{"compound": "θ-tantalum nitride(11-20) slab", "space_group": "P-6m2, hexagonal", "system": "5.9 Å film", "method": "DFT-LDA", "remark": "doubtful: it includes the strain energy of another functional's geometry", "γ_surf [J/m^2]": 3.81}
{"compound": "BiSbSeTe₂", "system": "neutral tellurium-on-selenium antisite defect (Te_Se) in a sheet, 35-atom cell", "method": "DFT (PBEsol)", "computed maximum bandgap in the neighbourhood of the Fermi energy [eV]": 0.669, "computed HOMO-LUMO gap [eV]": 0.669}